Crystal	Space group	Method	Density of states within about 0.2 eV of the Fermi level [states/eV per atom]
WGeSi	Cm	DFT-PBE	0.150